DFT results

Within PET-OMat-S (machine-learned potential), Al3AuNi4 [No. 123] is found to have a lowest Γ-point phonon frequency excluding acoustic modes (imaginary reported as negative) of 103.7 cm^-1.
CdH6Sr2 [No. 164] was studied in SevenNet-0 (machine-learned potential), where its lowest Γ-point phonon frequency excluding acoustic modes (imaginary reported as negative) equals 60.07 cm^-1.
Within EAM (force field), Ag6Ni [No. 166] is found to have a lowest Γ-point phonon frequency excluding acoustic modes (imaginary reported as negative) of 60.89 cm^-1.
Within PET-OMat-S (machine-learned potential), Cd2Cu2MgO5 [No. 8] (remark: not the ground state) is found to have a lowest Γ-point phonon frequency excluding acoustic modes (imaginary reported as negative) of 56.04 cm^-1.
Mo6Al7 [R-3m] was studied in DFT (PBEsol), where its lowest Γ-point phonon frequency excluding acoustic modes (imaginary reported as negative) equals 109.1 cm^-1.
Within PET-OMat-S (machine-learned potential), AgAs3Ca2Ni4 [No. 115] is found to have a lowest Γ-point phonon frequency excluding acoustic modes (imaginary reported as negative) of 54.35 cm^-1.
Fe2Pd8Ni [C2/m] was studied in EAM (force field), where its lowest Γ-point phonon frequency excluding acoustic modes (imaginary reported as negative) equals 88.65 cm^-1.
Within DFT (r2SCAN), Pt7W [No. 225] is found to have a lowest Γ-point phonon frequency excluding acoustic modes (imaginary reported as negative) of 12.82 cm^-1.
Within DFT (LDA), Co2FePd [No. 129] is found to have a lowest Γ-point phonon frequency excluding acoustic modes (imaginary reported as negative) of 94.42 cm^-1.
Within PET-OMAD-S (machine-learned potential), TlY2Zn2 [No. 127] is found to have a lowest Γ-point phonon frequency excluding acoustic modes (imaginary reported as negative) of 39.58 cm^-1.
Au3Ti [No. 59] was studied in PET-OMat-S (machine-learned potential), where its lowest Γ-point phonon frequency excluding acoustic modes (imaginary reported as negative) equals 56.03 cm^-1.
FePd6Co [P4/mmm] was studied in PET-OMat-S (machine-learned potential), where its lowest Γ-point phonon frequency excluding acoustic modes (imaginary reported as negative) equals 93.67 cm^-1.
Within DFT (r2SCAN), NaP2TlZn2 [No. 164] is found to have a lowest Γ-point phonon frequency excluding acoustic modes (imaginary reported as negative) of 38.27 cm^-1.
AgBr6RbSi [No. 149] was studied in DFT (LDA), where its lowest Γ-point phonon frequency excluding acoustic modes (imaginary reported as negative) equals -26.61 cm^-1.
Within hybrid DFT (HSE06), AlCo2Ti2 [No. 71] is found to have a lowest Γ-point phonon frequency excluding acoustic modes (imaginary reported as negative) of 85.83 cm^-1.
Within DFT (LDA), FeH6Pb2 [No. 225] is found to have a lowest Γ-point phonon frequency excluding acoustic modes (imaginary reported as negative) of 65.68 cm^-1, a strong-absorption edge at α = 10 × 10⁴ cm⁻¹ of 2.153 eV, a R(589 nm) of 35.34 %, a refractive index at a wavelength of 589 nm of 3.877, an optical extinction coefficient at a wavelength of 589 nm of 0.445 and a refractive index at a wavelength of 193 nm of 1.209.
Within PET-OMat-S (machine-learned potential), Cu2In2Pd [No. 166] is found to have a lowest Γ-point phonon frequency excluding acoustic modes (imaginary reported as negative) of 74.33 cm^-1.
ordered GaTe0.5Se0.5 [No. 186] was studied in r2SCAN+D3(BJ), where its lowest Γ-point phonon frequency excluding acoustic modes (imaginary reported as negative) equals 30.69 cm^-1.
CoFeInZr [No. 216] was studied in DFT (r2SCAN), where its lowest Γ-point phonon frequency excluding acoustic modes (imaginary reported as negative) equals 199.7 cm^-1.
Within PET-OMat-S (machine-learned potential), C15 PuRh2 is found to have a lowest Γ-point phonon frequency excluding acoustic modes (imaginary reported as negative) of 46.86 cm^-1.
CuBi2S4 [C2/m] was studied in MACE-MPA-0 (machine-learned potential), where its lowest Γ-point phonon frequency excluding acoustic modes (imaginary reported as negative) equals -39.98 cm^-1.
Within DFT (r2SCAN), Li3Ti5 [No. 123] is found to have a lowest Γ-point phonon frequency excluding acoustic modes (imaginary reported as negative) of 28.16 cm^-1.
V2Co [I4/mcm] was studied in SevenNet-0 (machine-learned potential), where its lowest Γ-point phonon frequency excluding acoustic modes (imaginary reported as negative) equals 116.1 cm^-1.
Within PET-OMat-S (machine-learned potential), Cu3Lu3S5Se [No. 157] is found to have a lowest Γ-point phonon frequency excluding acoustic modes (imaginary reported as negative) of 60.69 cm^-1.
ordered YAs0.5Sb0.5 [No. 156] was studied in MACE-MPA-0 (machine-learned potential), where its lowest Γ-point phonon frequency excluding acoustic modes (imaginary reported as negative) equals 61.63 cm^-1.
Within r2SCAN+D3(BJ), C5H5N3O [No. 2] is found to have a lowest Γ-point phonon frequency excluding acoustic modes (imaginary reported as negative) of 54.44 cm^-1.
AgAlPbSe4 [No. 82] was studied in PET-OMAD-S (machine-learned potential), where its lowest Γ-point phonon frequency excluding acoustic modes (imaginary reported as negative) equals 45.31 cm^-1.
Within DFT (PBEsol), ordered Sn0.5Si6.5Pb [No. 111] is found to have a lowest Γ-point phonon frequency excluding acoustic modes (imaginary reported as negative) of 52.86 cm^-1.
Within PET-OMat-S (machine-learned potential), BaSrCdLaTe4 [P2/m] is found to have a lowest Γ-point phonon frequency excluding acoustic modes (imaginary reported as negative) of 36.81 cm^-1.
Ti4PdCu [I422] was studied in EAM (force field), where its lowest Γ-point phonon frequency excluding acoustic modes (imaginary reported as negative) equals 63.17 cm^-1.
Within SevenNet-0 (machine-learned potential), Al2C2CrTi3 [No. 156] is found to have a lowest Γ-point phonon frequency excluding acoustic modes (imaginary reported as negative) of 69.45 cm^-1.
Cl5Cs2MoO [No. 107] was studied in MACE-MPA-0 (machine-learned potential), where its lowest Γ-point phonon frequency excluding acoustic modes (imaginary reported as negative) equals 20.08 cm^-1.